Computed values

MS2 predicts that trirutile cobalt antimonate has a formation energy of -1.41 eV per atom.
LAK predicts that 2H-gallium(II) sulfide has a longitudinal sound speed of 4.40 km s⁻¹, a transverse sound velocity v_t of 2.39 km s⁻¹ and a θ_D of 249 K. Experimentally, GaS (P63/mmc) has a Debye temperature of 215 K (hexagonal).